Computed values

sigma-9 (114)[1-10] symmetric tilt grain boundary in bcc Mo containing C, one solute atom per 0.84 nm² by PBEsol (remark: the same calculation in r2SCAN missed its lab check) → segregation energy from an interstitial site in bulk Mo (negative if bound) (most stable site) -2.77 eV